{"formula": "La2Ni3Sb4", "sg": "#115", "xc": "DFT-r2SCAN", "density [g/cc]": 7.72, "E_hull (compound itself excluded from the hull) [meV per atom]": 36, "cohesive energy Ec [eV/atom]": 4.31, "D(EF) [per eV per atom]": 0.44}
{"formula": "BaCdOSe", "sg": "P63mc", "xc": "DFT-r2SCAN", "density [g/cc]": 5.62, "E_hull (compound itself excluded from the hull) [meV per atom]": -56, "cohesive energy Ec [eV/atom]": 4.00}
{"formula": "NaBiHf2O6", "sg": "#31", "xc": "GW (G₀W₀@r2SCAN)", "calculated electronic band gap [eV]": 4.90}
{"formula": "PdBe5", "sg": "F-43m", "observed": "PdBe5 (phase not stated): density 4.67 g/cm³ (X-ray density)", "xc": "DFT-r2SCAN", "density [g/cc]": 4.72, "E_hull (compound itself excluded from the hull) [meV per atom]": -54, "cohesive energy Ec [eV/atom]": 4.17, "D(EF) [per eV per atom]": 0.15}